| compound | case | theory | remark | result |
|---|---|---|---|---|
| Pca2_1 Hf0.5Zr0.5O2(001) ferroelectric capacitor with Co-terminated CoSi2(001) electrodes under short-circuit boundary conditions | 8 cation planes thick, ordered alloy, fluorite-type CoSi2 strained to fit the film, abrupt single-domain model, polarization counted from cubic fluorite, planes counted from the interface that the polarization points away from | r²SCAN+rVV10 | not checked against measurements; the electrode is strained by up to 5.1% | avg. cation Bader charge, cation plane no. 7 2.67 e; avg. cation Bader charge, cation plane no. 8 2.41 e |
| MFM capacitor at V = 0 (film: Pca21 Hf0.5Zr0.5O2 (001), both electrodes: Mo (110)) | 8 cation planes thick, ordered alloy, bcc Mo strained to fit the film, abrupt single-domain model, polarization counted from cubic fluorite, with 1 O added for each outermost cation at its top interface, polarized toward the top interface, planes counted from the interface that the polarization points away from | r²SCAN+rVV10 | not checked against measurements | avg. cation Bader charge, cation plane no. 7 2.66 e; avg. cation Bader charge, cation plane no. 8 2.59 e |
| polar tetragonal (P4mm) PbTiO3(001) slab between the (001) faces of two short-circuited iridium electrodes | 17 cation planes thick, ending in TiO2, fcc Ir strained to fit the film, abrupt single-domain model, planes counted from the interface that the polarization points away from | r²SCAN+rVV10 | not checked against measurements | avg. cation Bader charge, cation plane no. 7 2.30 e; avg. cation Bader charge, cation plane no. 8 1.43 e; avg. cation Bader charge, cation plane no. 9 2.30 e; avg. cation Bader charge, cation plane no. 10 1.43 e; avg. cation Bader charge, cation plane no. 11 2.30 e; avg. cation Bader charge, cation plane no. 12 1.43 e |
| shorted MIM capacitor with a wurtzite Al0.67Sc0.33N(0001) dielectric and Al(111) electrodes | 8 cation planes thick, ordered alloy with zigzag chains of the rarer cation, fcc Al strained to fit the film, abrupt single-domain model, with 1/3 F added for each outermost cation at its top interface, polarized toward the top interface, planes counted from the interface that the polarization points away from | r²SCAN+rVV10 | not checked against measurements; an electrode reconstructed | avg. cation Bader charge, cation plane no. 7 2.23 e; avg. cation Bader charge, cation plane no. 8 2.12 e |